Computed values

Crystal, Case, Functional, Remark, Result
"GaCl2(H2O)–AsH2 + H2O (aqueous Ga–As cleavage, GaAs cluster model)", hydrolytic cleavage in neat water with 3 additional explicit waters, PBE0-D3(BJ)/SMD//B3LYP-D4, "this method missed its lab check; the change with temperature is unreliable; the metal has fewer neighbors than in many solids, so may react far more easily than its film; the metal may hold too few waters; ωB97M-V's barriers on metals are below measured ones", log10 of the per-bond transition state theory rate in s⁻¹ at 80 °C in pure H2O 3.8; log10 of the per-bond transition state theory rate in s⁻¹ at 160 °C in pure H2O 4.3
HCl-induced Si–O bond scission in Si(CH3)3–OSiH3 (low-k OSG cluster model) in water, "3 more waters included explicitly, 1 mol dm⁻³ etchant with its components already associated, proceeds directly with no adduct", r²SCAN-D4/SMD//B3LYP-D4, this method missed its lab check; the change with temperature is unreliable, "log10 k (Eyring, per bond, k in s⁻¹, 80 °C, 1 M preassociated etchant) -3.2"
aqueous Si–Si bond cleavage in Si(OH)3-SiH3 (a cluster model of silicon) by H2O with the assistance of HF, "3 additional explicit water molecules, 1 M etchant, associative mechanism", PBE0-D3(BJ)/SMD//B3LYP-D4, this method missed its lab check; the change with temperature is unreliable, log10 of the pseudo-first-order Eyring rate constant per bond in s⁻¹ at 80 °C and 1 mol/L etchant -3.9
the aqueous cleavage of the Si-O bond of Si(OH)F2-OSiH3 (a cluster model of SiO2) by water (helped by H2PO4⁻), "3 further explicit waters, etchant at 1 mol/L, associative path", PBE0-D3(BJ)/SMD//B3LYP-D4, this method missed its lab check; the change with temperature is unreliable, log10 of the pseudo-first-order Eyring rate constant per bond in s⁻¹ at 80 °C and 1 mol/L etchant 6.1; log10 of the pseudo-first-order Eyring rate constant per bond in s⁻¹ at 160 °C and 1 mol/L etchant 5.5